## BaCaMg₂In₂ in P-3m1
r2SCAN results
absolute value of the nuclear quadrupole coupling constant of calcium: 0.424 MHz
Ca NQR frequency ν_NQR (highest line): 0.091 MHz
main component Vzz of the EFG tensor at Mg: 1.34 ×10²¹ V/m²
magnesium electric field gradient (EFG) asymmetry parameter: 0.00
absolute value of the nuclear quadrupole coupling constant of magnesium: 6.46 MHz
Mg NQR frequency ν_NQR (highest line): 1.94 MHz

## NpNi₂Ge₂ in I4/mmm
r2SCAN results
absolute value of the nuclear quadrupole coupling constant of germanium: 44.2 MHz
Ge NQR frequency ν_NQR (highest line): 7.37 MHz

## BaGa2Sn2 in I4/mmm
r2SCAN results
absolute value of the nuclear quadrupole coupling constant of gallium: 17.9 MHz
Ga NQR frequency ν_NQR (highest line): 8.94 MHz
main component Vzz of the EFG tensor at Sn: -17.3 ×10²¹ V/m²
tin electric field gradient (EFG) asymmetry parameter: 0.00

## Ba2Sc2Sn2O in I4/mmm
r2SCAN results
absolute value of the nuclear quadrupole coupling constant of scandium: 2.53 MHz
Sc NQR frequency ν_NQR (highest line): 0.502 MHz
main component Vzz of the EFG tensor at Sn: 1.17 ×10²¹ V/m²
tin electric field gradient (EFG) asymmetry parameter: 0.00
main component Vzz of the EFG tensor at O: -1.57 ×10²¹ V/m²
oxygen electric field gradient (EFG) asymmetry parameter: 0.00

## MgBeSi₂As₄ in I-4
r2SCAN results
absolute value of the nuclear quadrupole coupling constant of beryllium: 0.143 MHz
Be NQR frequency ν_NQR (highest line): 0.072 MHz
main component Vzz of the EFG tensor at As: -19.8 ×10²¹ V/m²
arsenic electric field gradient (EFG) asymmetry parameter: 0.69
absolute value of the nuclear quadrupole coupling constant of arsenic: 149 MHz
As NQR frequency ν_NQR (highest line): 80.1 MHz

## La2Pd6Ge3 in P-62m
r2SCAN results
absolute value of the nuclear quadrupole coupling constant of germanium: 8.75 MHz
Ge NQR frequency ν_NQR (highest line): 1.45 MHz

## CaLaCoO₄ in I4mm
r2SCAN+U results
absolute value of the nuclear quadrupole coupling constant of lanthanum: 54.4 MHz
La NQR frequency ν_NQR (highest line): 11.6 MHz
main component Vzz of the EFG tensor at Co: 0.27 ×10²¹ V/m²
cobalt electric field gradient (EFG) asymmetry parameter: 0.00
absolute value of the nuclear quadrupole coupling constant of cobalt: 2.76 MHz
Co NQR frequency ν_NQR (highest line): 0.592 MHz

## Nb4VNi4P4 in I4/m
r2SCAN results
absolute value of the nuclear quadrupole coupling constant of vanadium: 2.39 MHz
V NQR frequency ν_NQR (highest line): 0.511 MHz
main component Vzz of the EFG tensor at Ni: -2.45 ×10²¹ V/m²
nickel electric field gradient (EFG) asymmetry parameter: 0.46
absolute value of the nuclear quadrupole coupling constant of nickel: 9.61 MHz
Ni NQR frequency ν_NQR (highest line): 4.97 MHz

## CaHfRh₂ in P4/mmm
r2SCAN results
absolute value of the nuclear quadrupole coupling constant of hafnium: 166 MHz
Hf NQR frequency ν_NQR (highest line): 35.6 MHz
main component Vzz of the EFG tensor at Rh: 0.58 ×10²¹ V/m²
rhodium electric field gradient (EFG) asymmetry parameter: 0.00

## CaNpZrO₆ in P-31c
r2SCAN+U results
absolute value of the nuclear quadrupole coupling constant of zirconium: 33.0 MHz
Zr NQR frequency ν_NQR (highest line): 9.91 MHz
main component Vzz of the EFG tensor at O: 2.43 ×10²¹ V/m²
oxygen electric field gradient (EFG) asymmetry parameter: 0.67
absolute value of the nuclear quadrupole coupling constant of oxygen: 1.51 MHz
O NQR frequency ν_NQR (highest line): 0.420 MHz

## L12 Mn3Ge in Pm-3m
r2SCAN results
absolute value of the nuclear quadrupole coupling constant of germanium: 3.13 MHz
Ge NQR frequency ν_NQR (highest line): 0.522 MHz

## LiScS₂ in R-3m
r2SCAN results
absolute value of the nuclear quadrupole coupling constant of scandium: 0.250 MHz
Sc NQR frequency ν_NQR (highest line): 0.054 MHz
main component Vzz of the EFG tensor at S: -0.27 ×10²¹ V/m²
sulfur electric field gradient (EFG) asymmetry parameter: 0.00
absolute value of the nuclear quadrupole coupling constant of sulfur: 0.456 MHz
S NQR frequency ν_NQR (highest line): 0.228 MHz

## LaMnSbO in P4/nmm
r2SCAN results
absolute value of the nuclear quadrupole coupling constant of manganese: 8.72 MHz
Mn NQR frequency ν_NQR (highest line): 2.62 MHz
main component Vzz of the EFG tensor at Sb: -3.08 ×10²¹ V/m²
antimony electric field gradient (EFG) asymmetry parameter: 0.00
absolute value of the nuclear quadrupole coupling constant of antimony: 40.4 MHz
Sb NQR frequency ν_NQR (highest line): 12.1 MHz

## In₄IBrCl₂ in P2/m
r2SCAN+rVV10 results
absolute value of the nuclear quadrupole coupling constant of bromine: 60.3 MHz
Br NQR frequency ν_NQR (highest line): 32.5 MHz

## TlBaLaBr₆ in P-31c
r2SCAN+rVV10 results
absolute value of the nuclear quadrupole coupling constant of bromine: 51.3 MHz
Br NQR frequency ν_NQR (highest line): 27.8 MHz

## Pd₂Pt₂Cu in Immm
r2SCAN results
absolute value of the nuclear quadrupole coupling constant of copper: 4.37 MHz
Cu NQR frequency ν_NQR (highest line): 2.44 MHz